First-principles data

* a-In-Zn-O (cation ratio In:Zn = 5:1), O atom (bonded to 3 In and 1 Zn; 2.96 Å from the defect) at an O vacancy holding one H (charge -1; as H on metal; the missing O was bonded to 3 In; nearest metals In at 1.7 Å, In at 1.9 Å, In at 2.3 Å, Zn at 3.0 Å and In at 3.8 Å): LAK on r2SCAN geometries (remark: such values missed their lab check; a learned potential made the glass; it may ionize in a larger cell; metals trap two of the electrons, and in HSE06 such forms are almost never as stable as charge +1) quadrupole coupling C_Q of ¹⁷O 1.62 MHz
* Ga2O3 (No. 167), corundum-type, [10-10] tensile loading, remaining stresses kept at zero: r²SCAN distance between the Ga-O neighbours that the load stretches most (at 0% tensile strain) 2.076 Å, distance between the Ga-O neighbours that the load stretches most (at 1% tensile strain) 2.093 Å, distance between the Ga-O neighbours that the load stretches most (at 2.5% tensile strain) 2.120 Å, distance between the Ga-O neighbours that the load stretches most (at 5% tensile strain) 2.179 Å, distance between the Ga-O neighbours that the load stretches most (at 7.5% tensile strain) 2.262 Å, distance between the Ga-O neighbours that the load stretches most (at 8.8% tensile strain) 2.322 Å
* reaction Si2Cl6* → 2 SiCl3* on Si-terminated tetragonal MoSi2(112) precovered with 2.4 (CH3)3CN per nm², lateral cell area: 1.65 nm²: optB88-vdW//rev-vdW-DF2 (remark: the same calculation in rev-vdW-DF2 missed its lab check on clean surfaces' barriers; only an estimate, as no saddle converged) activation barrier from the adsorbed reactant 1.38 eV, energy of the transition state relative to the gas-phase reactant 0.65 eV
* NiSi2 (No. 225), substitutional vanadium impurity at the Si site: r²SCAN Bader charge of V 1.05 e, magnetic moment of V 2.00 μB, relaxation volume 0.6 Å³, shortest V-Ni distance 2.46 Å, shortest V-Si distance 2.64 Å
* CH4 on the α-Al2O3(1-102) facet, hydroxylated with 4.1 terminal and 4.1 bridging OH per nm², undissociated, 0.82 molecules/nm²: ωB97M-V//r2SCAN+rVV10 (remark: not checked against measurements) adsorption energy (negative if bound) -0.23 eV
* bare Cu(100), ordered monolayer of the phosphonic acid C12H24F3O3P (R-PO(OH)2 → RPO3H* + ½ H2, R = 12,12,12-trifluorododecyl), 3.94 molecules per nm², 1 per cell: rev-vdW-DF2 (remark: this kind of calculation missed its lab check; such tilts were far too large) tilt of the tails from the surface normal 46 degrees
* AlN in the flat-layer P6_3/mmc-type hexagonal structure (planarity imposed), with Ca on 4.17% and Sn on 4.17% of cation sites, zero stress, one Al44Ca2Sn2N48 special quasirandom structure (SQS): r2SCAN+rVV10 effective coordination number of N 4.5, mean bond length of N 1.961 Å
* In-Ga-Zn oxide (amorphous, 1:1:2 metal atomic ratio), hydroxyl's O at interstitial H (charge +1): r2SCAN with a full core hole (remark: such values missed their lab check; a learned potential made the glass; some sites include a lasting rearrangement of the glass) shift of the centroid of the O K-edge absorption (relative to the same atom without the defect, mean over 34 sites) 0.88 eV, shift of the centroid of the O K-edge absorption (relative to the same atom without the defect, lowest of 34 sites) 0.33 eV, shift of the centroid of the O K-edge absorption (relative to the same atom without the defect, highest of 34 sites) 1.32 eV, scatter (1σ) of the shift of the centroid of the O K-edge absorption (over 34 sites) 0.22 eV, shift of the centroid of the O K-edge absorption (relative to the same atom without the defect, mean over the 4 sites where it's bonded to 1 Ga and 1 Zn) 0.81 eV, shift of the centroid of the O K-edge absorption (relative to the same atom without the defect, mean over the 7 sites where it's bonded to 2 In and 1 Zn) 0.86 eV
* a proton bound to O at the 180° domain wall on (110) in tetragonal PbTiO3, with a and b clamped to SrTiO3, charge +1, defect at (0.5, 0.5, 0) of the non-polar parent's cell, one defect per 91 Å² of wall: r2SCAN+rVV10 shortest bond of H (at its best place at the wall) 0.97 Å, Bader charge of H (at its best place at the wall) 0.54 e, shortest bond of H (in its preferred domain) 0.97 Å, Bader charge of H (in its preferred domain) 0.54 e
* outward O diffusion at the mixed Si/Ti-terminated (131) surface of C54-TiSi2, axes a < b < c, the most weakly bound atom of an adsorbed layer of 5.4 O atoms/nm² (4 per cell), with the others left on the surface, from its most stable site up to 2.15 Å deep to that on the surface: BEEF-vdW on rescaled rev-vdW-DF2 geometries (remark: not checked against measurements; metastable, as a structure with another adatom moved lies lower; a lower route may have been missed; the saddle leads to a state with another adatom moved) overall barrier (without zero-point energy) 0.06 eV
* product complex for the gas-phase silylation reaction MoOCl3 + SiH2Cl2 → MoO(SiHCl2)Cl2 + HCl, 2S+1 = 2: ωB97X-D3(BJ) H-Cl distance (bond that the reaction forms) 1.29 Å, H-Cl Mayer bond order (bond that the reaction forms) 0.93
* borosilicate glass with four B to 15 Si (modelled as Si30B8O72), one triplet O2 molecule, at one cell's bottleneck, in a ring of 8 Si and 8 O atoms, centred 1.98 Å from the nearest atom of the undisturbed glass, closest contact O to B 2.60 Å: r2SCAN+rVV10 (remark: the glass is a bond-switching model; the search can miss sites where the gas takes an electron or reacts) length of the hop over the barrier 6.4 Å, largest net move of an atom of the glass in the hop over the barrier 0.3 Å, barrier of that single hop from its shallower side (at coarser settings) 0.48 eV, barrier of that single hop from its deeper side (at coarser settings) 0.73 eV
* Ti-substituted ZnO in the zinc blende structure, 4.17% of cation sites, charge-balanced by empty cation sites (4.17% of cation sites), zero stress, one Zn44Ti2O48 special quasirandom structure (SQS): GGA-PBEsol (remark: not checked against measurements) lattice constant a 4.552 Å
* ZrC (Fm-3m), Mn on Zr's site, rich limits set by the pure elements or spontaneous vacancies, ignoring other compounds: RPBE on r2SCAN geometries (remark: not checked against measurements) solution energy (Zr-rich, Mn from bulk Mn) 2.62 eV, solution energy (C-rich, Mn from bulk Mn) 1.75 eV
* single Ag dopant replacing a host atom 1.4 Å under the Mo(100) surface: rev-vdW-DF2 (remark: this method missed its lab check on pure metals; run without spin, though it may be magnetic) substitution energy (Ag taken from solid Ag, Mo returned to solid Mo) 1.43 eV, segregation energy (from the like site 4.6 Å deep, negative if this site is favored) -0.57 eV
* GaAlAs2 (P-4m2) with Si on 3.12% of the Ga sites (3.4×10²⁰ cm⁻³), ordered alloy, periodic array of neutral dopants, at the undoped r2SCAN lattice, no spin-orbit coupling: TASK on r2SCAN geometries (remark: the same calculation in HSE06 missed its lab check) optical effective mass along c (undoped host with as many electrons in rigid bands) 0.320 m_e, optical effective mass perpendicular to c (undoped host with as many electrons in rigid bands) 0.265 m_e
* low-density amorphous InGaZnO4 (5.24 g/cm³), O atom (bonded to 3 In and 1 Ga; to 3 In without the defect; 2.98 Å from the defect) at an O vacancy holding one H (charge -1; as H on metal; the missing O was bonded to 2 In and 1 Zn; nearest metals In at 1.5 Å, In at 1.8 Å, Zn at 2.1 Å, Ga at 3.3 Å and Zn at 3.5 Å): HSE06 on r2SCAN geometries (remark: such values missed their lab check; a learned potential made the glass; it may ionize in a larger cell; metals trap two of the electrons, and in HSE06 such forms are almost never as stable as charge +1) quadrupole coupling C_Q of ¹⁷O 1.87 MHz
* rutile SnO2 (P42/mnm), Nb on Sn's site next to Zn on Sn's site, charge 0, spin 1/2, about Cs symmetry, nucleus: Sn with 6 O at 2.04 to 2.09 Å, 4.82 Å from the atom with the most spin, mean of 2 alike: DD-PBE0 on HSE06 geometries net spin on the atom (in its Voronoi cell) 0.000 electrons
* Al interstitial within a freestanding 2H-MoSe2 monolayer: r2SCAN+rVV10 (remark: the same atoms are lower as another defect; not checked against measurements) binding energy of the free neutral atom to the sheet (positive if bound) -0.02 eV
* the gas-phase reaction Si(CH3)3(NHSi(CH3)3) + Si(NH2)(OSiH3)3 → Si(CH3)3(NH2) + Si(CH3)3(NHSi(OSiH3)3), second reactant: a molecular model of an amino group on oxide; surface modeled: silicon oxynitride: transition-state theory with Eckart tunneling on r2SCAN-D4//ωB97X-D3(BJ) (remark: not checked against measurements) log10 of the rate constant in cm³ molecule⁻¹ s⁻¹ (100 °C, high-pressure limit) -34.8, log10 of the rate constant in cm³ molecule⁻¹ s⁻¹ (200 °C, high-pressure limit) -31.7, log10 of the rate constant in cm³ molecule⁻¹ s⁻¹ (300 °C, high-pressure limit) -29.7, log10 of the rate constant in cm³ molecule⁻¹ s⁻¹ (400 °C, high-pressure limit) -28.2
* amorphous In-Zn oxide (In:Zn = 1:5), O atom (bonded to 4 Zn; 3.47 Å from the defect) at interstitial H (charge -1; as H on metal; nearest metals Zn at 1.7 Å, Zn at 1.7 Å, Zn at 1.9 Å, Zn at 3.1 Å and Zn at 3.2 Å): r²SCAN (remark: not checked against measurements; a learned potential made the glass; usually not the lowest form at this charge; without the cell's charged background, about 0.2 eV higher per unit of positive charge; with the core hole its sign may differ) initial-state O 1s binding-energy shift (relative to its element's mean in the defect-free film) -0.23 eV, initial-state O 1s binding-energy shift (relative to the same atom without the defect) -0.39 eV
* Si3N4 on (001) silicon, Si atom (bonded to 1 H at 1.48 Å, 2 N at 1.73 to 1.75 Å and 1 Si at 2.41 Å; bonded to the added H; 0.2 Å into the amorphous Si3N4 from the interface) at interstitial H (charge -1; 0.8 Å into the Si from the interface) in a stack: HSE06 ΔSCF (remark: atoms' shifts narrowly missed their lab check; one small model of the interface; the frozen core made Si's shifts 12% too large in test molecules; includes this model's interface dipole) core-level Si 2p binding-energy shift (relative to the mean line inside the Si without the defect) 0.61 eV
* In-Ga-Zn oxide (amorphous, 2:1:2 metal atomic ratio), Zn atom (neighbours O at 1.92, 1.96, 1.98 and 2.04 Å; nearest metal Ga at 3.25 Å; 3.1 Å from the defect) at interstitial H (charge +1; as a hydroxyl; nearest metals Zn at 2.4 Å, In at 2.7 Å, In at 2.7 Å, In at 2.8 Å and Zn at 2.9 Å): r²SCAN (remark: not checked against measurements; a learned potential made the glass; without the cell's charged background, about 0.2 eV higher per unit of positive charge; with the core hole its sign may differ) initial-state Zn 1s binding-energy shift (relative to its element's mean in the defect-free film) -0.72 eV, initial-state Zn 1s binding-energy shift (relative to the same atom without the defect) -0.32 eV
* amorphous HfO2 with 6.7 OH/nm², gain peak (mostly the O-H stretch of OH bonded to Hf and Mo) in the infrared difference spectrum (after less before, reacting groups only, field normal to the surface, 20 cm-1 line width) of the step O-H* + MoO2Cl2 → O-MoO2Cl* + HCl, A_cell = 1.2 nm²: r2SCAN+rVV10 (remark: not checked against measurements; one small patch, and a learned potential made the glass; the product may have lower forms) infrared intensity gained (per cell, as that of one line of the same height) 4.8 km/mol
* GaN, substitutional B impurity at the Ga site next to interstitial Be (B_Ga–Be_i), charge +1, spin 1/2, about Cs symmetry, nucleus: Ga with 4 N at 1.93 to 2.04 Å, 3.25 Å from the atom with the most spin, mean of 2 alike: HSE06 (remark: this charge is never the stable one; the isotropic part lacks core polarization) isotropic ⁶⁹Ga hyperfine coupling a 35.4 MHz, axial ⁶⁹Ga hyperfine coupling b (A∥ = a + 2b) 1.88 MHz
* precursor complex of the gas-phase O-atom transfer RuCl2(CO)2 + N2O → RuOCl2(CO)2 + N2, singlet spin state: PW6B95-D3(BJ)//ωB97X-D3(BJ) (remark: not checked against measurements) enthalpy at 298 K relative to the separated reactants -41.8 kJ/mol
* TiN (Fm-3m), randomly placed B atoms on N sites, 2.9 per 100 lattice sites, or 6% of the N sites, atoms at rest, averaged over directions: r2SCAN + Kubo-Greenwood on PBEsol geometries residual resistivity 5.0 μΩ cm, residual resistivity per defect concentration 1.7 μΩ cm per % of sites
* exchange reaction SnCl2(g) + SiH(CH3)3(g) → SnHCl(g) + SiCl(CH3)3(g): transition-state theory with Eckart tunneling on PBE0-D3(BJ)//ωB97X-D3(BJ) (remark: not checked against measurements) log10 of the rate constant in cm³ molecule⁻¹ s⁻¹ (100 °C, high-pressure limit) -22.4, log10 of the rate constant in cm³ molecule⁻¹ s⁻¹ (200 °C, high-pressure limit) -20.8, log10 of the rate constant in cm³ molecule⁻¹ s⁻¹ (300 °C, high-pressure limit) -19.7, log10 of the rate constant in cm³ molecule⁻¹ s⁻¹ (400 °C, high-pressure limit) -19.0
* the reaction Ru(CO)4* → Ru(CO)3* + CO* on Ru(0001) precovered with 3.9 CO per nm², 1.02 nm² cell: optB88-vdW//rev-vdW-DF2 (remark: the same calculation in rev-vdW-DF2 missed its lab check on clean surfaces' barriers; a ligand is bound by another atom than usual; an adsorbed state may be short-lived; the barrier may be far too high, as the top wasn't joined to the reactant; no saddle, as the path falls straight to the products) energy of the proposed path's top above the adsorbed reactant 0.18 eV
* low-cristobalite SiO2(101) (single-silanol coverage: 4.9 nm⁻²), band of the O-H stretch of hydrogen-bonded OH bonded to Si and Ta (one mode per cell) at the reacting site before the step Ta-O-H* + HfCl4 → Ta-O-HfCl3* + HCl (earlier: TaCl5 binds at O-H and loses Cl as HCl, then H2O replaces the grafted group's Cl with OH, releasing HCl (four times)), A_cell = 1.6 nm²: GGA-PBEsol (remark: not checked against measurements; rough, from few k-points) infrared intensity (per cell, summed over both in-plane directions) 55 km/mol
* β-Si3N4, substitutional Al impurity at the Si site next to a substitutional Al impurity at the Si site (AlSi–AlSi), ground-state configuration in each charge state: HSE06 (remark: the pair may not be bound; not checked against measurements) relaxation volume (charge -2, Fermi level at the valence band top) 9.6 Å³, relaxation volume (charge -2, Fermi level at the conduction band bottom) 5.2 Å³, slope of the formation energy with tensile biaxial strain in the (001) plane (charge -2, Fermi level at the valence band top) -192 meV/%, slope of the formation energy with tensile strain under uniaxial stress along [100] (charge -2, Fermi level at the valence band top, minimum over orientations) -71 meV/%, slope of the formation energy with tensile strain under uniaxial stress along [100] (charge -2, Fermi level at the valence band top, maximum over orientations) -41 meV/%
* Ga-vacancy defect near the interface of a pseudomorphically strained Al0.25Ga0.75N epilayer on GaN(0001), 1.0 Å from interface 2 into the Al0.25Ga0.75N facing the N-polar (000-1) face of GaN, bonded to 4 N: HSE06 (remark: one site in one model; this method missed its lab check) isotropic N-14 hyperfine coupling of the atom with the most spin (charge state -2) 34.8 MHz